Q: What does PBEsol+DMFT give for Nb2V (I4/mmm, no. 139)?
A: The largest paramagnetic-state d-shell local moment at long times is 0.451 Bohr magnetons, the largest instantaneous d-electron local moment is 1.916 Bohr magnetons and the quasiparticle mass enhancement factor m*/mb is 1.264.

Task: estimate the PBEsol+DMFT result for Mo2W (Fd-3m, no. 227).
Answer: largest paramagnetic-state d-shell local moment at long times 0.090 Bohr magnetons, largest instantaneous d-electron local moment 1.741 Bohr magnetons and quasiparticle mass enhancement factor m*/mb 1.044

Task: estimate the PBEsol+DMFT result for RuNbTa2 (Fm-3m, no. 225).
Answer: largest paramagnetic-state d-shell local moment at long times 0.110 Bohr magnetons, largest instantaneous d-electron local moment 1.706 Bohr magnetons and quasiparticle mass enhancement factor m*/mb 1.085

Q: What does PBEsol+DMFT give for cobalt monoboride (CoB) (Cmcm, no. 63)?
A: The largest paramagnetic-state d-shell local moment at long times is 0.098 Bohr magnetons, the largest instantaneous d-electron local moment is 1.410 Bohr magnetons and the quasiparticle mass enhancement factor m*/mb is 1.310.

Task: estimate the PBEsol+DMFT result for SnTi2AsTe2 (P-4m2, no. 115).
Answer: largest paramagnetic-state d-shell local moment at long times 0.205 Bohr magnetons, largest instantaneous d-electron local moment 1.635 Bohr magnetons and quasiparticle mass enhancement factor m*/mb 1.221

Q: What does PBEsol+DMFT give for SnTiS4 (P3m1, no. 156) (biaxially strained by -2% in the (0001) plane)?
A: The largest paramagnetic-state d-shell local moment at long times is 0.045 Bohr magnetons and the largest instantaneous d-electron local moment is 1.431 Bohr magnetons.

Q: What does PBEsol+DMFT give for TiF (R-3m) (-2% biaxial strain in the (0001) plane)?
A: The largest paramagnetic-state d-shell local moment at long times is 0.071 Bohr magnetons, the largest instantaneous d-electron local moment is 1.552 Bohr magnetons and the quasiparticle mass enhancement factor m*/mb is 1.233.

Q: What does PBEsol+DMFT give for Ti3C2Ga MAX phase?
A: The largest paramagnetic-state d-shell local moment at long times is 0.079 Bohr magnetons, the largest instantaneous d-electron local moment is 1.528 Bohr magnetons and the quasiparticle mass enhancement factor m*/mb is 1.089.

Q: What does PBEsol+DMFT give for Pd2Mn (C2/m, no. 12) (remark: not the ground state)?
A: The largest paramagnetic-state d-shell local moment at long times is 4.090 Bohr magnetons and the largest instantaneous d-electron local moment is 4.167 Bohr magnetons.

Task: estimate the PBEsol+DMFT result for RuB (P-6m2).
Answer: largest paramagnetic-state d-shell local moment at long times 0.071 Bohr magnetons, largest instantaneous d-electron local moment 1.508 Bohr magnetons and quasiparticle mass enhancement factor m*/mb 1.128

Q: What does PBEsol+DMFT give for CoGdSi3 (Fmm2, no. 42)?
A: The largest paramagnetic-state d-shell local moment at long times is 0.039 Bohr magnetons, the largest instantaneous d-electron local moment is 1.311 Bohr magnetons and the quasiparticle mass enhancement factor m*/mb is 1.075.

Q: What does PBEsol+DMFT give for NiTaP (P63/mmc, no. 194)?
A: The largest paramagnetic-state d-shell local moment at long times is 0.031 Bohr magnetons, the largest instantaneous d-electron local moment is 0.962 Bohr magnetons and the quasiparticle mass enhancement factor m*/mb is 1.037.

Q: What does PBEsol+DMFT give for Ag2Nb (P6/mmm, no. 191) (at 12 GPa)?
A: The largest paramagnetic-state d-shell local moment at long times is 0.119 Bohr magnetons, the largest instantaneous d-electron local moment is 1.782 Bohr magnetons and the quasiparticle mass enhancement factor m*/mb is 1.131.

Q: What does PBEsol+DMFT give for SnMoS4 (I-4, no. 82) (in the unit cell of HfSnS4)?
A: The largest paramagnetic-state d-shell local moment at long times is 0.086 Bohr magnetons and the largest instantaneous d-electron local moment is 1.739 Bohr magnetons.

Q: What does PBEsol+DMFT give for VNbBr6 (I4/mmm, no. 139)?
A: The largest paramagnetic-state d-shell local moment at long times is 2.889 Bohr magnetons and the largest instantaneous d-electron local moment is 3.020 Bohr magnetons.

Q: What does PBEsol+DMFT give for Cu3TiSc2 (Cmmm, no. 65) (in the unit cell of Sc2TiPd3)?
A: The largest paramagnetic-state d-shell local moment at long times is 0.635 Bohr magnetons, the largest instantaneous d-electron local moment is 1.760 Bohr magnetons and the quasiparticle mass enhancement factor m*/mb is 1.287.

Task: estimate the PBEsol+DMFT result for HfMnAuRh (F-43m) (on the lattice of HfMnRuRh).
Answer: largest paramagnetic-state d-shell local moment at long times 3.708 Bohr magnetons and largest instantaneous d-electron local moment 3.826 Bohr magnetons

Q: What does PBEsol+DMFT give for Pb2Mn (I4/mcm, no. 140) (in the unit cell of MnSn2)?
A: The largest paramagnetic-state d-shell local moment at long times is 3.203 Bohr magnetons and the largest instantaneous d-electron local moment is 3.417 Bohr magnetons.

Q: What does PBEsol+DMFT give for Ir2NiTa (I-4m2, no. 119)?
A: The largest paramagnetic-state d-shell local moment at long times is 0.141 Bohr magnetons, the largest instantaneous d-electron local moment is 1.067 Bohr magnetons and the quasiparticle mass enhancement factor m*/mb is 1.160.

Task: estimate the PBEsol+DMFT result for TiAuAl (F-43m).
Answer: largest paramagnetic-state d-shell local moment at long times 0.050 Bohr magnetons and largest instantaneous d-electron local moment 1.637 Bohr magnetons

Task: estimate the PBEsol+DMFT result for ordered MnAl0.25In0.75 (I4/mmm, no. 139).
Answer: largest paramagnetic-state d-shell local moment at long times 3.374 Bohr magnetons and largest instantaneous d-electron local moment 3.548 Bohr magnetons

Task: estimate the PBEsol+DMFT result for RuMnLaP2 (I-4m2, no. 119).
Answer: largest paramagnetic-state d-shell local moment at long times 0.549 Bohr magnetons, largest instantaneous d-electron local moment 2.000 Bohr magnetons and quasiparticle mass enhancement factor m*/mb 1.348

Q: What does PBEsol+DMFT give for Zn2RhCa (R3m, no. 160) (in the unit cell of CaAgZn2)?
A: The largest paramagnetic-state d-shell local moment at long times is 0.040 Bohr magnetons, the largest instantaneous d-electron local moment is 0.944 Bohr magnetons and the quasiparticle mass enhancement factor m*/mb is 1.037.

Task: estimate the PBEsol+DMFT result for ordered LuTa0.5Nb0.5Se4 (P2, no. 3).
Answer: largest paramagnetic-state d-shell local moment at long times 0.043 Bohr magnetons and largest instantaneous d-electron local moment 1.659 Bohr magnetons